Calculations on monoclinic TiWGe$_2$Si$_2$ in C2 with DFT-PBEsol yield a ⟨d$_{NN}$⟩ (W site, 14-fold coordination) of 2.856 Å.